Computed values

DFT-PBE predicts that the (112̄0) surface plane of ordered Si₀.₅Sn₀.₅ (P6₃/mmc) (5.7-Å-thick slab) (remark: doubtful: it includes the strain energy of another functional's geometry) has a surface energy σ of 0.55 J/m².

DFT-PBE gives the (111) surface of Rh (Fm-3m) (10.9 Å film) a surface energy σ of 2.05 J/m².

PET-OMat-S (machine-learned potential) gives the (100) surface of Ga5P2As2Sb (I-4m2) (6.0 Å film) a surface energy σ of 0.59 J/m².

DFT-PBEsol gives the (110) surface plane of BeFeCoSi (F4̄3m) (5.6-Å-thick slab) (remark: doubtful) a surface energy σ of 2.93 J/m².

WC predicts that the (112̄0) surface plane of α-sodium cobalt oxide (10.1-Å-thick slab) (remark: doubtful: it includes the strain energy of another functional's geometry) has a surface energy σ of 1.90 J/m².

DFT-PBEsol gives the (0001) surface of Cu3Sn (P63/mmc) (4.2 Å film) a surface energy σ of 1.12 J/m².

DFT-PBEsol gives the (112̄0) surface plane of wurtzite aluminum arsenide (P6₃mc) (10.0-Å-thick slab) a surface energy σ of 0.74 J/m².

Experimentally, Pd (fcc, Fm-3m) has a mean surface energy of 2.1 J/m². EAM (force field) predicts that the (110) surface plane of palladium (Fm3̄m) (6.8-Å-thick slab) has a surface energy σ of 1.48 J/m².

DFT-PBE gives the (112̄0) surface plane of AgIn (P6̄m2) (4.9-Å-thick slab) a surface energy σ of 0.53 J/m².

DFT-PBEsol gives the (11-20) surface of Li2TaNbO6 (R-3) (5.2 Å film) a surface energy σ of 0.96 J/m².

MACE-MPA-0 (machine-learned potential) predicts that the (100) surface plane of orthorhombic Ag₃Sn (4.8-Å-thick slab) has a surface energy σ of 0.55 J/m².

DFT-PBEsol predicts that the (110) surface of InN (F-43m) (14.1 Å film) has a surface energy σ of 1.46 J/m².

DFT (LDA) gives the (110) surface plane of germanium diselenide (I4̄2d) (8.6-Å-thick slab) (remark: doubtful: it includes the strain energy of another functional's geometry) a surface energy σ of 0.64 J/m².

DFT (LDA) predicts that the (100) surface plane of PbSn₄Se₅ (I4/mmm) (8.6-Å-thick slab) (remark: doubtful: it includes the strain energy of another functional's geometry) has a surface energy σ of 0.39 J/m².

DFT (r2SCAN) gives the (110) surface plane of full-Heusler NbFe₂Al (8.4-Å-thick slab) (remark: doubtful: it includes the strain energy of another functional's geometry) a surface energy σ of 3.02 J/m².

CHGNet 0.3.0 (machine-learned potential) gives the (112̄0) surface plane of brizziite (sodium antimonate) (8.0-Å-thick slab) a surface energy σ of 0.83 J/m².

Measurements on Co (Fm-3m) find a mean surface energy of 2.282 J/m² (high temperature, near melting point). DFT-PBE predicts that the (111) surface of Co (Fm-3m) (6.1 Å film) has a surface energy σ of 2.12 J/m².

PET-MAD-S 1.6 (machine-learned potential) predicts that the (112̄0) surface plane of Mg₂Sb₃ (P3̄m1) (4.8-Å-thick slab) has a surface energy σ of 0.37 J/m².

MACE-MPA-0+D3(BJ) (machine-learned potential) predicts that the (11-20) surface of MgZnO2 (R-3m) (4.5 Å film) has a surface energy σ of 2.25 J/m².

PET-OMAD-S (machine-learned potential) gives the (010) surface plane of WMoGeSi₃ (Amm2) (4.6-Å-thick slab) a surface energy σ of 2.05 J/m².

SCAN predicts that the (0001) surface plane of hexagonal sodium antimonide (4.8-Å-thick slab) (remark: doubtful: it includes the strain energy of another functional's geometry) has a surface energy σ of 0.31 J/m².

DFT (r2SCAN) predicts that the (110) surface plane of ordered Mg₀.₅Cd₀.₅Te (I4̄2d) (9.1-Å-thick slab) (remark: doubtful: it includes the strain energy of another functional's geometry) has a surface energy σ of 0.32 J/m².

DFT-PBEsol gives the (100) surface plane of PNbS₄ (I4̄) (14.1-Å-thick slab) (remark: doubtful: the cells may differ in a second way, such as a distortion that only some of them made, so their differences needn't come from the stated change) a surface energy σ of -0.06 J/m².

rVV10 predicts that the (001) surface plane of indium monotelluride (Fm3̄m) (12.6-Å-thick slab) has a surface energy σ of 0.35 J/m².

As measured, Ag (Fm-3m) has a mean surface energy of 1.13 J/m² (solid-vapor interface). AM05 predicts that the (0001) surface of hcp Ag (P63/mmc) (9.6 Å film) (remark: doubtful: it includes the strain energy of another functional's geometry) has a surface energy σ of 0.88 J/m².

r²SCAN+SOC gives the (010) surface plane of VW₃ (Cmmm) (8.9-Å-thick slab) (remark: doubtful: it includes the strain energy of another functional's geometry) a surface energy σ of 3.42 J/m².

DFT-PBEsol predicts that the (10-10) surface of ZrSiC2 (P63mc) (11.4 Å film) has a surface energy σ of 1.15 J/m².

DFT (LDA) predicts that the (010) surface plane of monoclinic hafnium dioxide (P2₁/c) (5.1-Å-thick slab) has a surface energy σ of 2.99 J/m².

DFT (r2SCAN) gives the (010) surface plane of ordered W₀.₂Mo₀.₈C (Amm2) (14.5-Å-thick slab) (remark: doubtful: it includes the strain energy of another functional's geometry) a surface energy σ of 3.62 J/m².

PET-OMAD-S (machine-learned potential) gives the (110) surface plane of antifluorite magnesium stannide (7.1-Å-thick slab) a surface energy σ of 0.67 J/m².

WC predicts that the (112̄0) surface plane of Cu₃Zn (R3̄m) (7.6-Å-thick slab) (remark: doubtful: it includes the strain energy of another functional's geometry) has a surface energy σ of 1.63 J/m².

PET-OMAD-S (machine-learned potential) gives the (100) surface of Pd2PtCo3O6 (C2/m) (4.9 Å film) a surface energy σ of 1.87 J/m².